First-principles data

F4 V1 (C2/c) by r2SCAN+U+rVV10 => bulk modulus 20 GPa
La12 Pd12 Sn11 Zr1 (Amm2) by r2SCAN => bulk modulus 85 GPa
Sr3LuInO6 (R-3c) by r2SCAN => bulk modulus 101 GPa
Fe1 Ge2 O7 Y1 (P2₁/c) by r2SCAN+U => bulk modulus 133 GPa
Fe1 In1 O6 Te1 (P321) by r2SCAN+rVV10 => bulk modulus 179 GPa
rhombohedral ZnIn2S4 (R3m) by r2SCAN+rVV10 => bulk modulus 52 GPa
Ag1 S2 Sb1 (Pnma) by r2SCAN+D4 => bulk modulus 41 GPa
Ni7 Ti2 (C2/m) by r2SCAN => bulk modulus 211 GPa
Th1 V53 (Pm-3m) by PBEsol => bulk modulus 191 GPa
F6 Ga1 Li1 Pb1 (P-31c) by r2SCAN => bulk modulus 64 GPa
YAu4In5Sn2 (P-42m) by PBEsol => bulk modulus 75 GPa
Pt5Zn2Ge (Pbam) by r2SCAN => bulk modulus 211 GPa
Al4 Mn1 Rh2 (R-3m) by r2SCAN => bulk modulus 151 GPa
Se3 Zr2 (C2/m) by r2SCAN+rVV10 => bulk modulus 75 GPa
Cs1 Ge8 La3 Ni8 (P2/c) by r2SCAN => bulk modulus 68 GPa
Cr2MnC2 (Cmcm) by PBEsol => bulk modulus 326 GPa